Relaxed structures from a DFT study of the reaction SiH2SiH2* → 2 SiH2* on Ni-terminated δ-Ni2Si(100) (axes b < a < c) precovered with 2.9 PF3 per nm²

They can include metastable forms and reference structures, such as a clean host or a free molecule. Learned potentials proposed many of the starting structures, and made any amorphous part.

A slab (F9Ni48P3Si24), relaxed in rev-vdW-DF2 with the first 32 atoms held:
84
Lattice="10.2355 0 0 -0.551 10.2207 0 0 0 22.5" pbc="T T F"
Ni 0.311 1.679 6
Ni 7.85 4.234 6
Ni 5.154 6.789 6
Ni 2.457 9.344 6
Ni 4.737 0.949 6.646
Ni 2.041 3.504 6.646
Ni 9.58 6.059 6.646
Ni 6.883 8.614 6.646
Si 9.008 0.055 6.872
Si 6.311 2.61 6.872
Si 3.615 5.165 6.872
Si 0.918 7.72 6.872
Si 2.542 1.332 7.232
Si -0.155 3.887 7.232
Si 7.384 6.443 7.232
Si 4.687 8.998 7.232
Ni 8.507 2.226 7.459
Ni 5.81 4.782 7.459
Ni 3.114 7.337 7.459
Ni 0.417 9.892 7.459
Ni 6.777 0.401 8.104
Ni 4.081 2.956 8.104
Ni 1.384 5.511 8.104
Ni 8.923 8.067 8.104
Ni 0.762 2.154 8.508
Ni 8.3 4.709 8.508
Ni 5.604 7.264 8.508
Ni 2.907 9.819 8.508
Ni 9.268 0.329 9.154
Ni 6.571 2.884 9.154
Ni 3.874 5.439 9.154
Ni 1.178 7.994 9.154
Si 5.001 1.223 9.331
Si 2.299 3.781 9.322
Si 9.838 6.332 9.331
Si 7.144 8.885 9.322
Si 3.363 7.601 9.722
Si 8.734 2.468 9.793
Si 6.026 5.017 9.802
Si 0.649 10.13 9.787
Ni 2.774 1.573 9.917
Ni 0.095 4.152 9.916
Ni 7.611 6.682 9.921
Ni 4.925 9.246 9.924
Ni 9.336 8.508 10.525
Ni 7.188 0.819 10.569
Ni 4.485 3.369 10.57
Ni 1.881 6.058 10.607
Ni 0.346 1.722 11.046
Ni 7.885 4.27 11.038
Ni 5.081 6.814 11.078
Ni 2.492 9.287 11.064
Ni 2.022 3.484 11.54
Ni 6.846 8.559 11.538
Ni 4.703 0.906 11.552
Ni 9.555 6.028 11.557
Si 2.526 1.311 12.234
Ni 8.475 2.198 12.224
Si 6.23 2.52 12.225
Si -0.176 3.86 12.24
Ni 5.788 4.744 12.226
Si 3.547 5.11 12.164
Si 0.856 7.652 12.175
Si 4.67 8.969 12.239
Ni 0.388 9.868 12.214
Si 8.388 10.193 12.168
Si 7.358 6.411 12.251
Ni 3.099 7.328 12.636
Ni 1.322 5.45 12.901
Ni 8.892 8.018 12.866
Ni 6.76 0.348 12.958
Ni 4.036 2.935 12.96
P 3.057 7.612 14.689
P 7.045 0.165 15.004
P 3.951 3.001 15.032
F 2.744 9.056 15.237
F 4.352 7.306 15.537
F 7.221 9.08 15.528
F 2.016 6.829 15.588
F 3.173 4.198 15.713
F 7.936 1.224 15.761
F 3.28 1.825 15.841
F 5.288 3.114 15.866
F 5.826 0.146 16.007
